First-principles data

LaPt4Al3 in R-3m, rhombohedral was studied in DFT-PBEsol, where its computed band gap Eg equals 0.00 eV.
Ti3Co2Ir3 in P-62m, hexagonal (uniaxial [0001] strain of -3.6%) was studied in DFT-r2SCAN, where its ⟨ε⊥⟩ equals 0.948 %.
Within mBEEF, Mg2Sn2GeO8 in C2, monoclinic is found to have a ΔHf of -2.17 eV atom⁻¹.
Within DFT-r2SCAN, Ti4CuAg in Cmmm, orthorhombic is found to have a lowest zone-centre optic mode frequency (negative when imaginary) of 102.1 cm-1.
Within DFT-r2SCAN, Pb2GeSn in P3m1, trigonal (remark: without LO-TO splitting) is found to have a highest phonon wavenumber at q = 0 (without LO–TO splitting) of 175 cm-1.
AgCu in P4/mmm was studied in DFT-PBEsol, where its K0 equals 139 GPa.
Within DFT-PBEsol, SrCaCdAsP in Cmc2_1, orthorhombic is found to have a ΔHf of -0.98 eV atom⁻¹.
Ti4ZnC2S in P-6m2, hexagonal was studied in DFT-HSE06, where its density of electronic states g(E) within roughly 0.2 eV on either side of the Fermi level equals 0.276 states/eV per atom.
YAuInGa4 in P4/mmm, tetragonal was studied in DFT-PBEsol, where its electrical resistivity at 300 K equals 23.4 μΩ-cm.
Ba2La2Te3S in Cm, monoclinic was studied in DFT-PBEsol, where its K0 equals 49 GPa.
Within DFT-r2SCAN, AgAuSn2 in P4/mmm, tetragonal (at the lattice parameters of AgInSn2) (remark: doubtful) is found to have a mean carrier speed at the Fermi energy of 8.281 10⁵ m/s.
Ta2WN3 in P-62c, hexagonal was studied in r2SCAN+SOC, where its density of electronic states g(E) within roughly 0.4 eV on either side of the Fermi level equals 0.343 states/eV per atom.
Within HSE06+BSE, InAlO3 in R-3, rhombohedral is found to have an index of refraction n at a wavelength of 589 nm accounting for electron-hole attraction of 2.058.
Y2ZrO3 in I4/mmm (on the lattice of Y2ZrN3) was studied in MACE-MPA-0 (machine-learned potential), where its lowest zone-centre optic mode frequency (negative when imaginary) equals 91.10 cm-1.
WSSe in Cm was studied in PET-MAD-S 1.6+D3(BJ) (machine-learned potential), where its atomic volume equals 19.3 Å3/atom.
Al4ZnGa in P4/mmm, tetragonal (at the lattice parameters of Mg4ZnGa) was studied in DFT-HSE06, where its density of electronic states g(E) within roughly 0.2 eV on either side of the Fermi level equals 0.419 states/eV per atom.